Crystal, Space group, Functional, Elastic modulus C33 [GPa], Elastic modulus C44 [GPa], Highest phonon frequency at q = 0 for the cell used in the calculation [1/cm], Poisson's ratio ν_H in the Hill approximation, Aggregate compressional wave velocity V_P [km s⁻¹], Polycrystalline transverse sound velocity [km s⁻¹]
trigonal Mg6Sn2O, P-3m1, r2SCAN meta-GGA, 99.32, 21.28, 345.9, 0.298, 5.024, 2.696